* HfMn2Ni9 [P4/mmm], +1.5% uniaxial strain along [100]: r2SCAN average volume per atom 12 Å³ per atom
* Zr3Se [Cmcm], +3% uniaxial strain along [010]: PBEsol average volume per atom 20 Å³ per atom
* In₆AsP₅ [P31m, no. 157]: PBEsol average volume per atom 26 Å³ per atom
* HfNiGe [Pnma, no. 62]: PET-OMat-S (machine-learned potential) average volume per atom 15 Å³ per atom